Calculated properties

compound	symmetry	case	method	remark	substitution energy [eV]
trigonal HfTe2	P-3m1, #164	point defect P_Te, 1-in-18 replacement	PET-OMat-S (machine-learned potential)	doubtful: it includes the strain energy of another functional's geometry	0.50
TiSn3Se8	P-3m1	Sb substituting for Sn (site 2 of 2), 1 in 9	MACE-MPA-0+D3(BJ) (machine-learned potential)	-	0.62
orthorhombic InGaAlAs3	Pmm2, #25	point defect Ge_Al, 1-in-4 replacement	DFT-LDA	doubtful	1.50
hexagonal CdS	-	point defect Al_Cd, 1-in-18 replacement	r²SCAN	doubtful	0.06
trigonal Mg2ZnO3	P-3m1, #164	point defect Cu_Zn, 1-in-4 replacement	GGA-PBEsol	-	2.22
InGaTe2	R-3m	Pd substituting for In, 1 in 7	r²SCAN	-	-0.08
cubic Cu2O	Pn-3m, #224	point defect H_O, 1-in-8 replacement	GGA-PBE	doubtful	2.82
trigonal Ag2GaAlO4	P-3m1, #164	point defect Sn_Ga, 1-in-4 replacement	GGA-PBE	doubtful: it includes the strain energy of another functional's geometry	1.91
InAl5N6	Cm	B substituting for Al (site 4 of 5), 1 in 10	DFT-LDA	-	2.87
trigonal Hf6NiSb2	P31m, #157	point defect Cd_Sb, 1-in-6 replacement	GGA-PBE	-	1.89
hexagonal SrAlSi	P-6m2, #187	point defect In_Al, 1-in-8 replacement	DFT-LDA	doubtful: it includes the strain energy of another functional's geometry	0.19
orthorhombic Ba7Ga4As9	Pmmn, #59	point defect Ge_As (site 5 of 5), 1-in-18 replacement	PET-OMAD-S (machine-learned potential)	-	1.39
orthorhombic Cd3SeS2	Imm2, #44	point defect Br_S, 1-in-10 replacement	GGA-PBEsol	doubtful: it relaxed to a cell whose proportions differ from the given one's by over 8%	0.73
WSeTe	P3m1	V substituting for W (site 1 of 4), 1 in 12	PET-OMat-S+D3(BJ) (machine-learned potential)	-	-0.65
Bi3SbSe3Te3	-	point defect As_Se (next to 3 Bi) in a sheet, 1-in-6 replacement	SevenNet-0 (machine-learned potential)	-	1.02
trigonal Ta6C2N	P312, #149	point defect Se_C (site 1 of 2), 1-in-6 replacement	r²SCAN	-	4.35